Calculated properties

## benzene adsorbed on TiN(111), with a full layer of O in the places of the next N, and H on one O in three, molecular adsorption, coverage 1.08 nm⁻²
r²SCAN+rVV10 results
remark: an idealized termination
adsorbate net charge from Bader analysis: 0.03 e
adsorbate-induced work function change: 0.01 eV

## pyrrole adsorbed on bare Rh(111), molecular adsorption, coverage 1.01 nm⁻²
r²SCAN+rVV10 results
adsorbate net charge from Bader analysis: -0.05 e
adsorbate-induced work function change: -1.35 eV

## cyclo-[C(C(CH3)2)CHCHC(CH3)CHCH] on Ru(10-11)
rev-vdW-DF2 results
q_ads (Bader): -0.51 e
work-function difference between the surface with and without the adsorbate, one adsorbate per 1.59 nm²: -0.85 eV
highest adsorbate normal-mode frequency (harmonic approximation): 3055 cm^-1

## (benzene)(1,3-cyclohexadiene)ruthenium adsorbed on hydroxylated monoclinic HfO2(-111), with 2.3 terminal OH and 2.3 bridging OH per nm², molecular adsorption, coverage 0.76 nm⁻²
r²SCAN+rVV10 results
adsorbate net charge from Bader analysis: 0.03 e
change in vacuum level on adsorption: -0.47 eV

## MeNH2 adsorbed on α-cristobalite SiO2(101) with 2.4 OSiMe3 and 2.4 OH per nm², molecular adsorption, coverage 0.61 nm⁻²
r²SCAN+rVV10 results
remark: distant slab atoms move, so it may depend on the cell's size; one of several forms of this termination
adsorbate net charge from Bader analysis: 0.07 e
change in vacuum level on adsorption: -0.22 eV

## CH3CCHCC_ads on molybdenum (321)
rev-vdW-DF2 results
q_ads (Bader): -1.96 e
work-function difference between the surface with and without the adsorbate, one adsorbate per 1.11 nm²: -0.26 eV
highest adsorbate normal-mode frequency (harmonic approximation): 2989 cm^-1

## SiCl3 adsorbed on Si-terminated C54-TiSi2(111)
rev-vdW-DF2 results
q_ads (Bader): -0.54 e
work-function difference between the surface with and without the adsorbate, one adsorbate per 1.36 nm²: 0.67 eV
highest adsorbate normal-mode frequency (harmonic approximation): 461 cm^-1

## SiCl2OC(CH3)(CHC(CH3)(O)) adsorbed on Si-terminated CoSi2(111)
rev-vdW-DF2 results
q_ads (Bader): -1.48 e
work-function difference between the surface with and without the adsorbate, one adsorbate per 1.49 nm²: -0.25 eV
highest adsorbate normal-mode frequency (harmonic approximation): 3036 cm^-1

## c-C(CF3)CHC(CF3)OSiHO/Ir(211)
rev-vdW-DF2 results
q_ads (Bader): 0.10 e
work-function difference between the surface with and without the adsorbate, one adsorbate per 1.82 nm²: 0.21 eV
highest adsorbate normal-mode frequency (harmonic approximation): 3089 cm^-1

## BMe3 adsorbed on Si(100)-(2×1), with one OH and one H on each dimer, and every OH on the same side of the row, molecular adsorption, coverage 0.85 nm⁻²
r²SCAN+rVV10 results
adsorbate net charge from Bader analysis: -0.05 e
change in vacuum level on adsorption: 0.45 eV